DFT results

1. [Pb(NH3)(H2O)5]²⁺ = [Pb(NH3)(OH)(H2O)2]⁺ + 2 H2O + H⁺ (aqueous): ωB97M-V/C-PCM//B3LYP-D4 with no outer waters and a literature proton hydration energy (remark: the same calculation in ωB97M-V/SMD missed its lab check) pK_a at 25 °C 3.5
2. a-In-Ga-O (In:Ga = 2:1) containing an H_i defect, number of atoms: 180, sample index: 7: r2SCAN + transition-state theory (remark: a learned potential made the glass; the activation energy is too high, to judge by measurements) log10(D [cm²/s]) (q = +1, T = 100 °C) -19.0, log10(D [cm²/s]) (q = +1, T = 200 °C) -15.4, log10(D [cm²/s]) (q = +1, T = 300 °C) -13.1, log10(D [cm²/s]) (q = +1, T = 400 °C) -11.5
3. SiMe3F adsorbed on bare cubic TaN(100), distorted, molecular adsorbate, areal density 0.65 nm⁻²: r2SCAN+rVV10 (remark: the thin slab distorts; the surface is metastable, as it has a lower form; at best metastable, as a reacted form is lower in r2SCAN+rVV10) d_min(F_ads-Ta_surf) 2.28 Å, largest change in Si-F bond length on adsorption 0.047 Å
4. amorphous indium gallium zinc oxide with an atomic ratio of In:Ga:Zn = 3:1:2, In atom (with a share of the trapped electrons; neighbours O at 2.16, 2.16, 2.21, 2.29 and 2.29 Å; nearest metal In at 2.96 Å; 1.89 Å from the defect) at an O vacancy (charge 0; the missing O was bonded to 2 In and 1 Ga; nearest metals In at 1.7 Å, In at 1.9 Å, Ga at 2.3 Å, In at 3.3 Å and In at 3.7 Å): DFT (r2SCAN) (remark: not checked against measurements; a learned potential made the glass; it may ionize in a larger cell; with the core hole its sign may differ) In 1s BE shift (initial state only) vs. mean In BE of the defect-free film -0.20 eV, initial-state In 1s core-level binding energy shift relative to the same atom in the defect-free structure 0.31 eV
5. reaction AlH(N(CH3)2)* → Al(N(CH3)2)* + H* on Al-terminated Al3Ti(110): harmonic transition-state theory on rev-vdW-DF2 (remark: this method missed its lab check on barriers) log10(k_1/s⁻¹), forward step, T = 200 °C 5.4, log10(k_1/s⁻¹), forward step, T = 300 °C 6.7, log10(k_1/s⁻¹), forward step, T = 400 °C 7.6, log10 of the reverse rate constant in s⁻¹ at 300 °C, per site at unit coverages 11.2
6. reaction Co(acac)2(g) + 2 Al(CH3)2Cl(g) → CoAl(s) + 1/2 AlCl3(g) + 1/2 AlCl(g) + 7/2 C2H4(g) + 4 CO(g) + 3 CH4(g), acac: acetylacetonate: r2SCAN+rVV10//rev-vdW-DF2 (remark: this method missed its lab check, putting depositions too far uphill) electronic energy of reaction 6.37 eV, Gibbs free energy change at 200 °C for gaseous reactants and products each at 1 bar 0.17 eV, Gibbs free energy change at 300 °C for gaseous reactants and products each at 1 bar -1.01 eV, Gibbs free energy change at 400 °C for gaseous reactants and products each at 1 bar -2.16 eV
7. Nb(CH3)Cl(a) → NbCl(a) + CH3(a) at the Si-terminated NbSi2(10-12) surface: harmonic transition-state theory on RPBE//rev-vdW-DF2 log10(k_1/s⁻¹), forward step, T = 200 °C 7.9, log10(k_1/s⁻¹), forward step, T = 300 °C 8.9, log10(k_1/s⁻¹), forward step, T = 400 °C 9.5, log10 of the reverse rate constant in s⁻¹ at 300 °C, per site at unit coverages 3.4
8. Si(100)-(2×1), with one Cl on each dimer atom, etch step (*Si)2(*SiCl)Si• + CF3I(g) → (*Si)2(*SiCl)SiI + CF3(g) (the dangling bond taking I from CF3I), 1.18 nm² cell: r2SCAN+rVV10 (remark: this method missed its lab check on barriers; no saddle was found; semilocal DFT tends to lower or remove radicals' barriers) E_act (measured from the beginning of the reaction pathway) 0.00 eV, ΔE_overall (maximum of later-state minus earlier-state energy, incl. desorption) 0.16 eV
9. hydrogenated amorphous silicon carbonitride (SiCN:H) with 39% H (modelled as Si36N22C28H54), reaction Si-N + HBr → Si-Br + H-N of one molecule with one Si-N bond, at one 1.76 Å bond picked as typical, with the attacked Si bonded to 1 H, 1 N and 2 C, and the leaving N to 3 Si at angles of 106° and 117° to the bond: r2SCAN+rVV10 (remark: the glass is a bond-switching model) ZPE(pre-reaction complex) − ZPE(free molecule) − ZPE(empty glass) 0.06 eV, zero-point vibrational energy correction to the reaction energy (isolated molecule and bare glass as reactants) 0.15 eV
10. organosilicate glass (SiCOH) with one methyl group to each Si (modelled as Si22C22O33H66), reaction Si-O + HBr → Si-Br + H-O of one molecule with one Si-O bond, at one 1.65 Å bond picked for a low product, with the attacked Si bonded to 3 O and 1 C, and the leaving O to 2 Si at an angle of 128° to the bond, with the molecule beside it, before it reacts: r2SCAN+rVV10 (remark: the glass is a bond-switching model) leaving-group distance d(Si–O_lg) at the attacked Si 1.65 Å, Si(attacked)–Br(molecule) distance 4.31 Å, distance d(Br–H) between the molecule's Br and the H being transferred 1.43 Å, internuclear distance r from the migrating H to the leaving-group O 4.80 Å
11. Pb (Fm-3m, No. 225), B-steps, running along a close-packed direction with triangular microfacets, on the (111) surface, unreconstructed, monatomic step, from vicinal (332), terrace width 16.1 Å: r2SCAN+rVV10 on rescaled PBEsol geometries (remark: rough, as it depends on the slab's thickness; such dipoles came out smaller than the few measured ones) step dipole moment per repeat unit (positive when it reduces the work function) -0.004 D
12. As in place of one Ta atom 3.3 Å below the Si-terminated TaSi2(10-12) surface: rev-vdW-DF2 (remark: metastable, as a structure with a displaced host atom lies lower) perpendicular height of arsenic measured from the outermost atoms of the clean surface -3.16 Å, As displacement from the ideal lattice site 0.70 Å, r(As–nearest Si) 2.49 Å, r(As–nearest Ta) 2.81 Å, atoms-in-molecules (AIM) charge of arsenic -0.54 e, largest host-lattice atomic displacement u_max 0.35 Å
13. inward diffusion of N at the Al/Sc-terminated Al3Sc(111) surface, 1.1 N atoms/nm², from its most stable site on the surface to that up to 2.15 Å deep: RPBE on rescaled rev-vdW-DF2 geometries (remark: not checked against measurements) energy barrier for the entire pathway, neglecting zero-point vibrational energy 0.50 eV
14. InGaZnO4 in the amorphous phase, O atom (bonded to 1 Ga and 3 Zn; 2.89 Å from the defect) at an O vacancy (charge +2; the missing O was bonded to 1 Ga and 2 Zn; nearest metals Zn at 2.0 Å, Zn at 2.0 Å, Ga at 2.6 Å, Ga at 2.9 Å and In at 3.7 Å): DFT (r2SCAN) (remark: not checked against measurements; a learned potential made the glass; includes a lasting rearrangement of the glass; without the cell's charged background, about 0.2 eV higher per unit of positive charge; with the core hole its sign may differ) O 1s BE shift (initial state only) vs. mean O BE of the defect-free film 0.48 eV, initial-state O 1s core-level binding energy shift relative to the same atom in the defect-free structure 0.14 eV
15. migration of atomic fluorine into the Mo(321) stepped surface, F coverage 1.8 atoms/nm², from the most stable surface site to the most stable subsurface site up to 2.15 Å deep: BEEF-vdW on rescaled rev-vdW-DF2 geometries (remark: not checked against measurements) energy barrier for the entire pathway, neglecting zero-point vibrational energy 5.84 eV
16. gas-phase reaction GaCl2(Me-amd) → GaCl2 + Me-amd, Me-amd: N,N'-dimethylacetamidinato: r2SCAN-D4//PBE0-D3(BJ) (remark: not checked against measurements) BDE at 298 K 376.5 kJ/mol
17. amorphous indium gallium zinc oxide with an atomic ratio of In:Ga:Zn = 2:1:2, In atom (bonded to 5 O; 3.79 Å from the defect) at interstitial H (charge +1; as a hydroxyl; nearest metals Zn at 2.4 Å, In at 2.5 Å, Ga at 2.5 Å, Ga at 2.5 Å and Zn at 2.6 Å): DFT (r2SCAN) (remark: such values missed their lab check, which had only other elements; a learned potential made the glass) quadrupole coupling constant C_Q of ¹¹⁵In 108 MHz, quadrupolar asymmetry 0.38
18. amorphous indium gallium zinc oxide with an atomic ratio of In:Ga:Zn = 1:3:6, O atom (bonded to 4 Zn; 2.99 Å from the defect) at interstitial H (charge -1; as H on metal; nearest metals Zn at 1.7 Å, Zn at 1.7 Å, Ga at 2.6 Å, Zn at 2.7 Å and Ga at 3.0 Å): LAK on r2SCAN geometries (remark: such values missed their lab check; a learned potential made the glass; usually not the lowest form at this charge; the sign means little, as η is near 1) ¹⁷O NMR quadrupolar coupling parameter C_Q 2.43 MHz
19. PdScZn (Cmcm, No. 63), relaxed using the r2SCAN functional, a the shortest axis and b the longest: DFT-PBEsol ρλ along the a axis at constant λ 10.3 ×10⁻¹⁶ Ω m², ρλ along the b axis at constant λ 13.7 ×10⁻¹⁶ Ω m², product of bulk resistivity and electron mean free path for current along c, with constant mean free path 13.9 ×10⁻¹⁶ Ω m², resistivity-mean free path product ρλ in the constant-λ approximation (from the orientationally averaged conductivity) 12.4 ×10⁻¹⁶ Ω m²
20. AlNi (Pm-3m, No. 221), nitrogen-oxygen complex with each atom occupying its own nickel vacancy in an off-centre position, CsCl prototype, 108-site cell, d(N–O) = 2.43 Å, d(site–site) = 2.86 Å, 2 host neighbors in common, N coordination 1 Ni + 4 Al, O coordination 4 Al: DFT (r2SCAN) (remark: not checked against measurements; may include binding to the vacancies beside the guests; the interaction reaches far, so further shells and periodic images may matter) binding energy E_b (positive values indicate an attractive interaction) 0.652 eV
21. the gas-phase ion-pair formation e⁻ + Ga(allyl)Me2 → GaMe2⁺ + allyl⁻ + e⁻: r2SCAN-D4//ωB97X-D3(BJ) (remark: not checked against measurements) thermochemical onset at 0 K 7.97 eV
22. B + Kr system (two neutral atoms in free space), energies in the center-of-mass system, collision at zero impact parameter, lowest state found: scalar-relativistic Hartree-Fock (remark: not checked against measurements) distance of closest approach at 1000 eV 0.3653 Å, distance of closest approach at 3000 eV 0.2178 Å
23. gaseous Ge(NHMe)(NEtMe), name: (ethylmethylamido)(methylamido)germanium: B2GP-PLYP-D3(BJ)//ωB97X-D3(BJ) (remark: not checked against measurements) vertical IE 7.90 eV, adiabatic IP 7.47 eV
24. thermally activated ALD of NiSi on Ni/Si-terminated NiSi(111) with Ni[MeC(NMe)2]2 in the first half-cycle and Si3H8 in the second, doses: 10 Pa for 2 s then 100 Pa for 10 s, with 5 s purges, Me-amd: N,N'-dimethylacetamidinate: a mean-field microkinetic model on rev-vdW-DF2 (worse than guessing on published processes) (remark: this model missed its lab check; growth from the precursor alone may be false; the precursor already loosens a ligand as it lands; the model has no sink for the precursor's carbon, so any that stays limits growth; saturation is unsure, as dense layers rebuild the surface; unlimited, CVD-like growth from an endless supply of gas, off the film's composition, with solid C favoured) net GPC (Ni, 200 °C) 1.9 atoms/nm², net GPC (Si, 200 °C) 3.8 atoms/nm², net GPC (Ni, 300 °C) 2.9 atoms/nm², net GPC (Si, 300 °C) 5.8 atoms/nm²